Computed values

At the PET-OMat-S (machine-learned potential) level, As2Na2Sn (space group #164) shows a lowest ω_opt(Γ) (< 0 if imaginary) of 94.55 cm^-1.
At the PET-OMAD-S (machine-learned potential) level, CaHfNa2Te4 (space group #10) (-1.6% biaxial strain parallel to (001)) (remark: without LO-TO splitting) shows a highest phonon wavenumber at q = 0 (without LO–TO splitting) of 208 cm^-1.